Simulation summary

## AlSb0.491P0.509 in F-43m, random alloy
r2SCAN+rVV10 results
average first-neighbour Al–Sb interatomic distance: 2.63 angstrom
average first-neighbour Al–P interatomic distance: 2.41 angstrom

## (SbxBi1−x)2Se3 (x = 0.75) in #62, chemically disordered alloy
r2SCAN+rVV10 results
average first-neighbour Sb–Se interatomic distance: 2.78 angstrom
average first-neighbour Bi–Se interatomic distance: 2.88 angstrom

## AuAl0.476Ga1.524 in Fm-3m, random alloy
r2SCAN results
average first-neighbour Au–Al interatomic distance: 2.60 angstrom
average first-neighbour Au–Ga interatomic distance: 2.63 angstrom

## (FexGa1−x)2O3 (x = 0.625) in #167, chemically disordered alloy
r2SCAN+U results
average first-neighbour Fe–O interatomic distance: 2.03 angstrom
average first-neighbour Ga–O interatomic distance: 2.01 angstrom